DFT results

When Cd2Zn3Se3Te2 (R3m) is calculated with r2SCAN, the hole mass (harmonic mean over directions) is 0.288 m_e.
We ran r2SCAN on NaZnCdGaO4 (I-4) and found that its hole mass (harmonic mean over directions) is 0.703 m_e, its highest zone-centre vibration of the computed cell is 651.2 cm⁻¹ and its energy of mixing from NaCd2GaO4 and NaZn2GaO4 in the I-42m structure is -7.396 meV/atom.
We ran PBEsol on Ga3Al3Sb4As2 (P3m1) (remark: doubtful: the gap is so narrow that the bands may be inverted) and found that its hole mass (harmonic mean over directions) is 0.101 m_e.
When Sr2Y2LiAgSe6 (Amm2) is calculated with MVS, the hole mass (harmonic mean over directions) is 0.611 m_e.